Calculated properties

intermetallic EuMg2Bi2 [P-3m1]
functional: PBEsol+U
remark: without LO-TO splitting
highest-frequency Γ mode without LO–TO splitting: 219 cm-1